First-principles data

r²SCAN+rVV10 run on Im-3m Li(100) on P63/mmc Ta4AlC3(0001), fit 2 finished: interface separation energy = 2.18 J/m2, shortest interatomic distance across the interface = 2.55 Å, contact potential difference Φ(Li) − Φ(Ta₄AlC₃) = -1.40 eV
r²SCAN+rVV10 run on P-3m1 ThCu2P2(0001) on P63mc CdS(10-10) finished: interface separation energy = 0.957 J/m2, shortest interatomic distance across the interface = 2.29 Å, interfacial dipole = -0.800 eV
r²SCAN+rVV10 run on SrTe(100) (Fm3̄m)/SrZrO₃(100) (Pm3̄m) finished: interface separation energy = 0.762 J/m2, shortest interatomic distance across the interface = 2.57 Å, interfacial dipole = 0.650 eV
r²SCAN+rVV10 run on WS₂(0001) (P6₃/mmc)/GaAs(111)B (F4̄3m), fit 2 finished: interface separation energy = 0.369 J/m2, shortest interatomic distance across the interface = 2.46 Å, interfacial dipole = -0.440 eV